HfSnS$_2$Se$_2$ (P2/m) by LAK (remark: doubtful: so small a gap may close between the k-points) → calculated E$_g$ 0.04 eV